DFT results

With DFT (r2SCAN), we obtain for GaLaPt2 [Pnma] a density of states at the Fermi energy of 0.54 per eV per atom.

With hybrid DFT (HSE06), we obtain for As2CaCrCu [I-4m2] a calculated band gap E_g of 0.00 eV.

Calculations on Al5AuRh4 [P4/mmm] with DFT (r2SCAN) yield an average QTAIM atomic volume of Rh of 21.9 Å3, an average QTAIM atomic volume of Au of 23.4 Å3 and an average QTAIM atomic volume of Al of 5.4 Å3.

Calculations on InZn [P6_3/mmc] with DFT (r2SCAN) yield a bulk elastic modulus of 55 GPa.

Calculations on Mg2Cu6Ga5 [Pm-3] with DFT (r2SCAN) yield a mean atomic volume of 14.1 Å3/atom.

Calculations on Sc2Co5GeB2 [P4/mbm] with DFT (r2SCAN) yield a total magnetic moment per atom of 0.11 μB per atom.

Calculations on Mn5FeO12 [C2/m] with r2SCAN+U+rVV10 yield an on-site magnetic moment m_Fe of 2.00 Bohr magnetons.

With DFT (r2SCAN), we obtain for Ir2La4Ni [C2/m] a 5d orbital population per Ir atom (occupied states) of 8.0 and an occupied Ir 5d band center relative to the Fermi level of -2.86 eV.